We ran r2SCAN+U on Mg₃VO₄ [Pm3̄m, #221] and found that its maximum atomic magnetic moment μ_max is 2.19 μB, its saturation magnetisation μ_0M_s is 0.00 T and its energy of the lowest non-ferromagnetic order relative to the ferromagnetic state is -107 meV per magnetic atom.
We ran r2SCAN on Cr₄B [P4/mcc, #124] and found that its maximum atomic magnetic moment μ_max is 2.56 μB, its saturation magnetisation μ_0M_s is 0.00 T, its magnitude of the spin polarisation P at the Fermi energy is 0.00 % and its energy of the lowest non-ferromagnetic order relative to the ferromagnetic state is -31 meV per magnetic atom.
When Ti₂GeO₂ [P1, #1] is calculated with r2SCAN (remark: the magnetic order is undecided), the maximum atomic magnetic moment μ_max is 0.52 μB, the saturation magnetisation μ_0M_s is 0.01 T, the magnitude of the spin polarisation P at the Fermi energy is 5 % and the energy of the lowest non-ferromagnetic order relative to the ferromagnetic state is 0.0 meV per magnetic atom.
When HfNbFe₃Cu [R3m, #160] is calculated with r2SCAN, the maximum atomic magnetic moment μ_max is 2.37 μB, the saturation magnetisation μ_0M_s is 0.00 T and the magnitude of the spin polarisation P at the Fermi energy is 0.00 %.
We ran r2SCAN+rVV10 on HfTaMoSe₆ [P6₃/m, #176] and found that its maximum atomic magnetic moment μ_max is 1.23 μB, its saturation magnetisation μ_0M_s is 0.00 T and its energy of the lowest non-ferromagnetic order relative to the ferromagnetic state is -57 meV per magnetic atom.
When ZrCoPd2 [P3m1] is calculated with r2SCAN (remark: the magnetic order is undecided), the maximum atomic magnetic moment μ_max is 1.47 μB, the saturation magnetisation μ_0M_s is 0.18 T, the magnitude of the spin polarisation P at the Fermi energy is 48 % and the energy of the lowest non-ferromagnetic order relative to the ferromagnetic state is 0.0 meV per magnetic atom.
When Mn₄Co₈Ge₃P [I4/mmm, #139] is calculated with r2SCAN, the maximum atomic magnetic moment μ_max is 3.25 μB, the saturation magnetisation μ_0M_s is 1.35 T, the magnitude of the spin polarisation P at the Fermi energy is 99 % and the energy of the lowest non-ferromagnetic order relative to the ferromagnetic state is 186 meV per magnetic atom.
We ran r2SCAN+rVV10 on FeSnAs [P3̄m1, #164] and found that its maximum atomic magnetic moment μ_max is 2.84 μB and its magnitude of the spin polarisation P at the Fermi energy is 25 %.
We ran r2SCAN+U+rVV10 on K₂MoBr₆ [P4/mnc, #128] and found that its maximum atomic magnetic moment μ_max is 1.64 μB, its saturation magnetisation μ_0M_s is 0.00 T and its energy of the lowest non-ferromagnetic order relative to the ferromagnetic state is -3 meV per magnetic atom.
When GeV₂Se₅ [P1̄, #2] is calculated with r2SCAN+rVV10 (remark: the magnetic order is undecided), the maximum atomic magnetic moment μ_max is 1.93 μB, the saturation magnetisation μ_0M_s is 0.11 T, the magnitude of the spin polarisation P at the Fermi energy is 71 % and the energy of the lowest non-ferromagnetic order relative to the ferromagnetic state is -12 meV per magnetic atom.
We ran r2SCAN+U on FeZrO4 [Pc] and found that its maximum atomic magnetic moment μ_max is 3.88 μB, its saturation magnetisation μ_0M_s is 0.00 T and its energy of the lowest non-ferromagnetic order relative to the ferromagnetic state is -223 meV per magnetic atom.
When Nb2Te5 [Cmcm] is calculated with r2SCAN+rVV10 (remark: the magnetic order is undecided), the maximum atomic magnetic moment μ_max is 0.49 μB, the saturation magnetisation μ_0M_s is 0.00 T, the magnitude of the spin polarisation P at the Fermi energy is 0.00 % and the energy of the lowest non-ferromagnetic order relative to the ferromagnetic state is -2 meV per magnetic atom.